- [Sb(C2H3O2)(OH)2(H2O)] (solvent: water), seesaw, singlet, ligand bound by 1 carboxyl O; ligand, in any protonation state: acetate: B3LYP-D4/C-PCM with no outer waters d(Sb–O_carboxyl) 2.149 Å, shortest distance from Sb to a coordinated hydroxide oxygen 2.006 Å, greatest antimony–oxygen distance to coordinated OH⁻ 2.015 Å, Sb–O distance to the aqua ligand 2.635 Å
- a free-standing (100) film of 8 cation layers cut from polar orthorhombic (Pca21) Hf0.5Zr0.5O2, polar axis c, Hf and Zr in alternate planes, with 2 H2O taken up on each face per 26 Å² cell: r2SCAN+rVV10 (remark: not checked against measurements) surface stress σ_s parallel to the 5.04 Å side of the cell (+ tensile, − compressive) 0.48 N/m, surface stress f_⊥ (perpendicular to the 5.04 Å cell edge, positive for tension) -1.21 N/m, magnitude of the surface shear stress along the 5.04 Å cell edge 1.28 N/m